DFT results

[DD-PBE0 on HSE06 geometries] zinc-blende SiGe, H–vacancy defect pair (H_{i}–V_{Si}), an ordered alloy, charge 0, spin 1/2, about Cs symmetry, nucleus: Ge with 3 Si at 2.39 to 2.40 Å, with the most spin (remark: the isotropic part lacks core polarization): isotropic ⁷³Ge hyperfine constant = -132 MHz, uniaxial part (A∥ − A_iso)/2 of the Ge-73 hyperfine tensor = -18.5 MHz